Calculated properties

## NiAs-type PtBi
DFT-r2SCAN results
remark: not checked against measurements
resistivity–mean free path product for transport along a, constant-λ approximation: 9.00 ×10⁻¹⁶ Ω m²
ρ₀λ product along c (constant mean free path approximation): 12.4 ×10⁻¹⁶ Ω m²
ρλ averaged over directions at constant λ: 9.91 ×10⁻¹⁶ Ω m²

## Os₂Al₃ in I4/mmm, No. 139
DFT-HSE06 results
remark: not checked against measurements
resistivity–mean free path product for transport along a, constant-λ approximation: 13.7 ×10⁻¹⁶ Ω m²
ρ₀λ product along c (constant mean free path approximation): 43.2 ×10⁻¹⁶ Ω m²
ρλ averaged over directions at constant λ: 17.7 ×10⁻¹⁶ Ω m²